Simulation summary

crystal & space group & functional & remark & net spin moment [μ_B/atom] \\
\hline
Cs2LiInF6 & R-3m, rhombohedral & r2SCAN meta-GGA & - & 0.0 \\
Ca2MgWO6 & P21/c, monoclinic & DFT (PBE) & - & 0.0 \\
Rb2OsNbO6 & P-6m2, hexagonal & r2SCAN meta-GGA & - & 0.0 \\
LaPdP & P-6m2, hexagonal & r2SCAN meta-GGA & - & 0.0 \\
NiCuZn2 & P4/mmm, tetragonal & r2SCAN meta-GGA & - & 0.0 \\
SrHf(BO3)2 & P21/m, monoclinic & r2SCAN meta-GGA & - & 0.0 \\
Li3CrI6 & C2/m, monoclinic & r2SCAN+rVV10 & the magnetic order is undecided & 0.3 \\
CrSi2 & C2/c & DFT (PBE) & - & 0.0 \\
LiZnAlF6 & P-31c, trigonal & DFT (PBE) & - & 0.0 \\
Sc2TcO5 & P1, triclinic & r2SCAN meta-GGA & - & 0.0 \\
Ti6Mn7H2 & C2/m, monoclinic & r2SCAN meta-GGA & - & 0.4 \\
LuNi2Si2 & I4/mmm & DFT (PBE) & - & 0.0 \\